## Bi2Cu2O2TeS (P4mm)
r²SCAN + spin-orbit coupling results
r2SCAN gap with the coupling: 0.05 eV

## CaPbTeO6 (P312)
r²SCAN + spin-orbit coupling results
r2SCAN gap with the coupling: 2.32 eV